PBEsol+D3(BJ) gives NaLiK2S2 (C2) (remark: doubtful: it includes the strain energy of another functional's geometry) a ΔHf of -1.1 eV/atom.
r²SCAN gives Li2S3ScSeY (Pm) a ΔHf of -2.0 eV/atom.
GGA-PBEsol predicts that AlNiSc2 (Pmm2) has a ΔHf of -0.4 eV/atom.
r²SCAN predicts that AlIrTa (Imma) has a ΔHf of -0.7 eV/atom.
GGA-PBEsol predicts that hexagonal hafnium diboride has a ΔHf of -1.1 eV/atom. As measured, HfB2 (P6/mmm) has a formation enthalpy of -80 kcal/mol (298 K).
r²SCAN predicts that BiIn2P (P3m1) has a ΔHf of -0.1 eV/atom.
r²SCAN gives GaLaSeTe (Pmc21) a ΔHf of -1.4 eV/atom.
GGA-PBEsol gives Mg2S3Se2Sn3 (R-3m) a ΔHf of -0.8 eV/atom.
GGA-PBEsol predicts that As4GeMg2Si (I-42m) has a ΔHf of -0.2 eV/atom.
HSE06 gives BaZnO2 (barium zinc oxide) (Cmcm) a ΔHf of -2.1 eV/atom.
MS1 predicts that AgAl6CuNi4 (C2/m) has a ΔHf of -0.5 eV/atom.
GGA-PBEsol gives PdPt2Se3Te3 (R3) a ΔHf of -0.4 eV/atom.
r²SCAN predicts that Mg4Sc4ZnCu (Cmmm) has a ΔHf of -0.2 eV/atom.
GGA-PBEsol predicts that Br6MnSn (R-3) has a ΔHf of -0.8 eV/atom.
rev-vdW-DF2 gives Ag3NaS4Ti (P-43m) a ΔHf of -0.8 eV/atom.
r²SCAN gives ZrMoCN (P31m) a ΔHf of -0.6 eV/atom.
HSE06 gives BCNbTaW2 (P1) a ΔHf of -0.4 eV/atom.
vdW-DF3-opt2 gives Al3IrRh2 (Cmmm) a ΔHf of -1.0 eV/atom.
GGA-PBEsol gives HfZr3Pt8 (Immm) a ΔHf of -1.0 eV/atom.
PET-OMat-S (machine-learned potential) gives HIN2Sr4 (R-3m) a ΔHf of -0.9 eV/atom.
HSE06 predicts that Ni2SnZr2 (Cmmm) has a ΔHf of -0.6 eV/atom.
PET-OMAD-S+D3(BJ) (machine-learned potential) predicts that MgS2Te2Zn3 (R3m) has a ΔHf of -0.6 eV/atom.
HSE06 predicts that Ag2ZnGeTe4 (I-42m) has a ΔHf of -0.3 eV/atom.
PET-OMAD-S+D3(BJ) (machine-learned potential) gives Au3Te4V (P-43m) a ΔHf of 0.1 eV/atom.